Simulation summary

formula & symmetry & theory & atomic volume [Å³ per atom] \\
\hline
TaTe$_{5}$ & Cmcm, orthorhombic & r2SCAN+D3(BJ) & 31.3 \\
Ti$_{2}$Ta$_{2}$C$_{3}$ & P-1, triclinic & r2SCAN & 12.0 \\
Rb$_{2}$CdCl$_{2}$Br$_{2}$ & I4/mmm, tetragonal & LDA & 31.1 \\
Ta2NbSe6H3 & Cm & optB88-vdW & 17.4 \\
MgZn$_{2}$HgSe$_{2}$Te$_{2}$ & Pm, monoclinic & B1WC & 27.5 \\
Nb$_{2}$WSi$_{2}$ & P4/mbm, tetragonal & LDA & 14.9 \\
Li$_{5}$RuO$_{4}$ & C2/m, monoclinic & SevenNet-0 (machine-learned potential) & 10.4 \\
InAl$_{3}$P$_{3}$As & Pm, monoclinic & HSE06 & 22.2 \\
Mg$_{2}$GeS$_{2}$Te & Cm, monoclinic & r2SCAN & 21.2 \\
ZrSnS$_{4}$ & Imma, orthorhombic & MACE-MPA-0 (machine-learned potential) & 24.3 \\
NbMo$_{3}$WAl & Cm, monoclinic & HSE06 & 15.8 \\
BaFeN$_{3}$ & C2/m, monoclinic & PBEsol & 18.2 \\